Task: estimate the PET-MAD-S 1.6 (machine-learned potential) result for Sn2Hg2Ca3Sr in P-4m2.
Answer: transverse speed of sound in a polycrystal 2.415 km/s and elastic Debye temperature 257.4 K

Task: estimate the DFT-PBE result for AlGaAsP in I212121.
Answer: transverse speed of sound in a polycrystal 3.424 km/s and elastic Debye temperature 402.4 K